First-principles data

one Ge adatom on adsorbate-free wurtzite ZnO(101̄0) by r²SCAN+rVV10 (remark: a lower site may have been missed) => distance to the nearest O atom (at the easiest hop's saddle) 2.00 Å, height above the clean surface's outermost atom (at the easiest hop's saddle) 1.45 Å, Bader charge (at the easiest hop's saddle) 0.71 e, magnitude of its Hirshfeld spin moment (at the easiest hop's saddle) 0.00 μB